Simulation summary

FeCo5Ge2 (space group I4/mmm); GGA-PBEsol; net spin moment 1.07 μB per atom
CoIrAgAl₃ (space group I4/mmm, no. 139); r²SCAN; E_f -0.52 eV per atom
TaMoSi (space group P6̄2m, no. 189); r²SCAN; cell volume per atom 15.3 A^3/atom
La₃GeN₂ (space group I4/mmm, no. 139); PET-OMat-S (machine-learned potential); E_f -1.06 eV per atom